formula	case	theory	enthalpy relative to the I-4m2 structure [meV/atom]
zinc blende SiSn	at 2 GPa	GFN1-xTB (tight binding)	382.7